Calculated properties

a-InGaZnO4 at a low density of 5.53 g/cm³, Zn atom (bonded to 4 O at 1.92 to 1.99 Å) (the higher in coupling of 2 such), defect-free, quenched sample 6
functional: r²SCAN
remark: such values missed their lab check; a learned potential made the glass
⁶⁷Zn quadrupole coupling C_Q (eQV_zz/h): -8.0 MHz
EFG tensor asymmetry: 0.42